- Ba4SbI5 (space group C2/m), (001) surface: r2SCAN meta-GGA E_surf 0.12 J m-2